Crystal  Theory  Remark  Result
P63mc CdS(0001)A on Cmm2 V2MoO8(010)  r²SCAN+rVV10 with HSE06 band edges  -  barrier height for holes going from CdS to V2MoO8 1.30 eV; barrier height for electrons going from V2MoO8 to CdS 1.55 eV
hexagonal AuSn(10-11) deposited on cubic AlAs(110)  r²SCAN+rVV10 with HSE06 band edges  this method failed a lab check: a barrier's change between two metals on one substrate  Schottky barrier Φn 1.01 eV; Schottky barrier Φp 0.97 eV
crystalline Nb3Mo/a-HfO2, with 7 interfacial O atoms per nm²  r²SCAN with HSE06 band edges  a learned potential made the glass; doubtful  Schottky barrier Φp 3.978 eV
tetragonal SnO(001) grown on orthorhombic RuP2(101)  r²SCAN+rVV10  -  W_sep 1.13 J/m2; shortest interfacial contact distance 2.50 angstrom; interface dipole potential step ΔV -1.06 eV
tetragonal Ta2Ni(211) grown on SiC(110) [F-43m]  r²SCAN+rVV10  -  shortest interfacial contact distance 1.98 angstrom; interface dipole potential step ΔV -0.37 eV
junction between β-Al0.5Ga1.5O3 and β-AlIn0.25Ga0.75O3 grown on β-AlGaO3(001)  a dielectric-dependent hybrid + SOC  this method failed a lab check: barrier for holes  barrier height for holes going from β-Al0.5Ga1.5O3 to β-AlIn0.25Ga0.75O3 0.113 eV
Cu(001)/SnO2(100) interface  r²SCAN+rVV10  this method failed a lab check: a work of adhesion's change between two substrates  W_sep 1.39 J/m2; effective work of adhesion min(W_sep, 2γ_metal) 1.39 J/m2; equilibrium contact angle 108 °
cubic Si(110) grown on tetragonal CuAlSe2(110)  r²SCAN+rVV10  -  W_sep 1.90 J/m2; shortest interfacial contact distance 2.24 angstrom; interfacial dipole shift 0.32 eV
hexagonal YCu5(10-10) grown on scheelite CaWO4(101)  r²SCAN+rVV10  this method failed a lab check: work of separation  W_sep 0.94 J/m2
monoclinic Pt6Si5(001) grown on orthorhombic Zn2SnO4(101) [spinel (111)]  r²SCAN+rVV10  -  shortest interfacial contact distance 1.68 angstrom; interface dipole potential step ΔV 1.52 eV
Hf3Ge2 on InAlAs2(110)  r²SCAN with HSE06 band edges  this method failed its lab check  Schottky barrier Φn 0.62 eV; Schottky barrier Φp 0.74 eV
P-3m1 Li2CeN2(0001) on R-3m B6As(0001)  r²SCAN+rVV10 with HSE06 band edges  -  barrier height for holes going from Li2CeN2 to B6As 1.78 eV; barrier height for electrons going from B6As to Li2CeN2 1.07 eV